amorphous As26Ge34Se40
functional: r2SCAN
remark: a learned potential made the glass
static dielectric constant: 15.8

glassy 65.4ZnO·23.5Ga2O3·11.1HfO2
functional: r2SCAN+rVV10
remark: a learned potential made the glass
ρ: 5.899 g/cm^3
Young's modulus (Y): 101 GPa
average number of nearest neighbors per cation: 4.53
mean bond distance: 1.963 Å
formation energy: -2.00 eV atom⁻¹